Calculated properties

| crystal | symmetry | case | functional | energy relative to the P4/mmm ordering with 33% unlike pairs [meV/atom] |
|---|---|---|---|---|
| BaSrHf₂O₆ | P4/mmm | 67% unlike-species pairs, P4/mmm ordering | DFT (LDA) | 1.632 |